Computed values

[HSE06] cuprite Cu2O, As_{O}: distance from the As atom to its nearest neighbour, Cu (charge +1) = 2.17 Å, displacement of the As atom from the lattice site (charge +1) = 0.49 Å, distance from the As atom to its nearest neighbour, Cu (charge 0) = 2.24 Å, displacement of the As atom from the lattice site (charge 0) = 1.08 Å, distance from the As atom to its nearest neighbour, Cu (charge -1) = 2.21 Å, displacement of the As atom from the lattice site (charge -1) = 0.25 Å